bare Cu(111), Cl atom (in Al2Cl5; bonded to 2 Al) of reacted Al2Cl6 (split into Al2Cl5 (on Cu) and Cl (on Cu)), coverage 1.14 per nm² by r2SCAN ΔSCF on r2SCAN+rVV10 geometries (remark: not checked against measurements; other products may be lower) -> Cl 2p3/2 binding energy shift relative to Cl bonded to 2 Al in gas-phase Al₂Cl₆, with the work function of the adsorbate-free surface added -2.89 eV, initial-state Cl 2p3/2 binding energy shift (vs. Cl bound to 2 Al in gaseous Al₂Cl₆, work function of the adsorbate-free surface added) -0.79 eV, Cl 2p3/2 binding-energy shift due to final-state effects, relative to chlorine bonded to 2 aluminum atoms in gaseous Al₂Cl₆, after adding the work function of the surface without adsorbates -2.10 eV
clean, dimerized Si₀.₅Ge₀.₅(100) with p(2x2) dimer buckling, Cl atom (bonded to Si of the surface) of reacted SiMe3Cl (split into C3H9Si (on Ge) and Cl (on Si)), surface coverage 0.82 nm⁻² by r2SCAN ΔSCF on r2SCAN+rVV10 geometries (remark: not checked against measurements; one random arrangement of the alloy; other products may be lower) -> Cl 2p3/2 binding energy shift relative to Cl bonded to Si in gas-phase trimethylchlorosilane -1.41 eV, initial-state part of the Cl 2p3/2 shift (relative to Cl bonded to Si in gaseous SiMe3Cl) 0.79 eV, final-state (screening) part of the Cl 2p3/2 shift (relative to Cl bonded to Si in gaseous SiMe3Cl) -2.20 eV
Mo(110) surface with a 1/2 ML (2×1) oxygen overlayer in threefold sites, Cl atom (bonded to Ti, and to 3 Mo of the surface) of intact adsorbed TiCl4, surface coverage 0.89 nm⁻² by PBEsol ΔSCF on r2SCAN+rVV10 geometries (remark: not checked against measurements; partly dissociated, with a bond stretched by over 18%; at best metastable, as a reacted form is lower) -> chemical shift of the chlorine 2p3/2 binding energy relative to chlorine bonded to titanium in TiCl₄ vapour, corrected by adding the work function of the adsorbate-free surface -1.75 eV
Si(100)-p(2×2) (clean, buckled dimers), Cl atom (in Cl5Si2; bonded to Si; Cl-Si 2.09 Å) of reacted Si2Cl6 (split into Cl5Si2 (on Si) and Cl (on Si)), surface coverage 0.85 nm⁻² by r2SCAN ΔSCF on r2SCAN+rVV10 geometries (remark: not checked against measurements; other products may be lower) -> Cl 2p3/2 binding energy shift relative to Cl bonded to Si in gas-phase Si₂Cl₆ -1.27 eV, Cl 2p3/2 XPS shift due to initial-state effects, relative to Si-bound Cl in Si₂Cl₆ vapor 0.60 eV, final-state effect on the Cl 2p3/2 core-electron binding energy shift from Cl bonded to Si in gaseous Si₂Cl₆ -1.87 eV
dried amorphous SiO2, with strained, exposed Si and 1.4 free OH per nm², Cl atom (in BCl2; bonded to B; one of 2 alike) of reacted BCl3 (split into BCl2 (on O) and Cl (on Si)), coverage 0.69 per nm² by r2SCAN ΔSCF on r2SCAN+rVV10 geometries (remark: not checked against measurements; one small patch, and a learned potential made the glass; the surface is metastable, as it has a lower form; other products may be lower) -> Cl 2p3/2 binding energy shift relative to Cl bonded to B in gas-phase BCl₃ -0.82 eV, Cl 2p3/2 XPS shift due to initial-state effects, relative to B-bound Cl in BCl₃ vapor -0.13 eV, final-state effect on the Cl 2p3/2 core-electron binding energy shift from Cl bonded to B in gaseous BCl₃ -0.69 eV
clean GaAs(110) surface, Cl atom (in ClMoO2; bonded to Mo) of the adsorbed product of the step MoO2Cl2 → MoO2Cl* + Cl*, surface coverage 0.74 nm⁻² by PBEsol ΔSCF on r2SCAN+rVV10 geometries (remark: not checked against measurements; the product may have lower forms; less sure, as electrons probably drifted into a level that the hole pulls down) -> Cl 2p3/2 binding energy shift relative to Cl bonded to Mo in gas-phase MoO₂Cl₂ -2.38 eV
Si₃N₄(0001) (β phase, NH₂: 6.0 nm⁻², NH: 6.0 nm⁻²), Cl atom (in Cl4W; bonded to W; one of 4 alike) of the adsorbed product of the step N-H* + WCl5 → N-WCl4* + HCl, surface coverage 0.67 nm⁻² by PBEsol ΔSCF on r2SCAN+rVV10 geometries (remark: not checked against measurements; the product may have lower forms) -> Cl 2p3/2 binding energy shift relative to Cl bonded to H in gas-phase HCl -5.32 eV
hydroxylated α-Al2O3(1-102), with 4.1 terminal OH and 4.1 bridging OH per nm², Cl atom (in Cl3Hf; bonded to Hf, and to Al of the surface; accepting an H bond from O; one of 2 alike) of the adsorbed product of the step O-H* + HfCl4 → O-HfCl3* + HCl, coverage 0.82 per nm² by PBEsol ΔSCF on r2SCAN+rVV10 geometries (remark: not checked against measurements; the product may have lower forms) -> Cl 2p3/2 binding energy shift relative to Cl bonded to Hf in gas-phase HfCl₄ -2.01 eV
clean RuAl(110) surface, Cl atom (bonded to Al and 2 Ru of the surface; one of 2 alike) of reacted WCl6 (split into Cl4W (on Al and Ru) and 2 × Cl (on Al and Ru)), surface coverage 1.00 nm⁻² by PBEsol ΔSCF on r2SCAN+rVV10 geometries (remark: not checked against measurements; other products may be lower) -> chemical shift of the chlorine 2p3/2 binding energy relative to chlorine bonded to tungsten in WCl₆ vapour, corrected by adding the work function of the adsorbate-free surface -1.99 eV
AlN(0001), with NH2 on three in four of the top Al atoms and NH3 on the rest, Cl atom (no bond to the surface; accepting 3 H bonds from N) of reacted HCl (split into Cl (with no bond to the surface) and H (on N)), coverage 1.00 per nm² by HSE06 ΔSCF on r2SCAN+rVV10 geometries (remark: not checked against measurements; the slab has an unscreened polarization field; other products may be lower) -> Cl 2p3/2 binding energy shift relative to Cl bonded to H in gas-phase HCl -6.68 eV
clean NiAl(110) surface, Cl atom (bonded to Zr, and to Al of the surface; one of 4 alike) of intact adsorbed ZrCl4, surface coverage 1.08 nm⁻² by r2SCAN ΔSCF on r2SCAN+rVV10 geometries (remark: not checked against measurements) -> chemical shift of the chlorine 2p3/2 binding energy relative to chlorine bonded to zirconium in ZrCl₄ vapour, corrected by adding the work function of the adsorbate-free surface -2.43 eV, Cl 2p3/2 CLS in the initial-state approximation, relative to Cl bonded to Zr in gas-phase ZrCl₄, after addition of the adsorbate-free slab's work function -0.08 eV, core-hole screening part of the Cl 2p3/2 CLS relative to Cl bonded to Zr in an isolated ZrCl₄ molecule, with the pre-adsorption surface work function added to the binding energy -2.35 eV
clean TiN(100) surface, Cl atom (bonded to Ti of the surface) of reacted SiH2Cl2 (split into ClH2Si (on Ti) and Cl (on Ti)), surface coverage 0.86 nm⁻² by PBEsol ΔSCF on r2SCAN+rVV10 geometries (remark: not checked against measurements; other products may be lower) -> chemical shift of the chlorine 2p3/2 binding energy relative to chlorine bonded to silicon in SiH₂Cl₂ vapour, corrected by adding the work function of the adsorbate-free surface -5.58 eV